{"compound": "TlBa4In3O10", "space_group": "Pma2", "system": "(211) surface", "method": "DFT-r2SCAN", "surface energy [J/m²]": 0.99}
{"compound": "neptunium hafnium carbide NpHfC₂", "space_group": "R-3m, No. 166", "system": "(10-14) facet", "method": "RPBE", "adsorption energy of N by RPBE [eV]": -0.95}
{"compound": "intermetallic TiWFe₄Al₂", "space_group": "R3m, No. 160", "method": "DFT-r2SCAN", "bulk modulus [GPa]": 156}
{"compound": "B1 N1(0001)", "space_group": "P-62c, No. 190", "method": "r2SCAN+D4", "ionization potential [eV]": 6.06}
{"compound": "potassium copper tin oxide K₂Cu₃SnO₆", "space_group": "P-3m1, No. 164", "method": "r2SCAN+U+rVV10", "energy of formation [eV per atom]": -1.31}
{"compound": "Cu7 K40 O16 P1 Se8", "space_group": "Fmm2, No. 42", "method": "DFT-r2SCAN", "net moment [μB per atom]": 0.00}
{"compound": "Al2 C1 Si1 Sr1", "space_group": "Cmcm, No. 63", "method": "DFT-r2SCAN", "volume [Å³ per atom]": 18.1}
{"compound": "RbCdAs", "space_group": "P63/mmc", "method": "r2SCAN+rVV10", "net moment [μB per atom]": 0.00}